Computed values

EAM (force field) predicts that Ta2W2Mo3 (C2/m) (remark: without LO-TO splitting) has a highest Γ-point phonon frequency of 244 1/cm.

PET-MAD-S 1.6 (machine-learned potential) predicts that InScN2 (No. 12) (-2.25% biaxial strain in the (001) plane, other dimensions held) (remark: without LO-TO splitting) has a highest Γ-point phonon frequency of 647 1/cm.